Within r2SCAN+rVV10, Lu1 O8 Ta2 Y1 (space group C2) is found to have a calculated VBM–CBM gap of 4.52 eV.
Au1 F1 In1 N1 (space group R3m) was studied in PBE+D3(BJ), where its heat of formation equals -0.10 eV atom⁻¹.